DFT results

Formula  Symmetry  System  Theory  Calculated bandgap [eV]
SnWO5  No. 26  ε_biax = +3% in the (100) plane, all other strains zero  HSE06 hybrid DFT  3.67